{"formula": "As7 Cu23 Po1 S32 Zn1", "sg": "Cm", "xc": "r2SCANh", "calculated energy gap [eV]": 0.87}
{"formula": "yttrium vanadium oxide YV3O9", "sg": "C2/c", "xc": "HSE06 hybrid DFT", "calculated smallest direct gap [eV]": 4.31, "calculated E_gap with SO coupling [eV]": 4.28}
{"formula": "As1 Co4 Ge3", "sg": "Pm", "case": "(0 0 1) facet", "xc": "r2SCAN meta-GGA", "surface energy per unit area [J m-2]": 1.74}
{"formula": "B1 Hf1 Mg5 Nb5 O21", "sg": "Cc", "case": "non-spin-polarized", "xc": "r2SCANh", "ρ_calc [g/cm^3]": 4.26}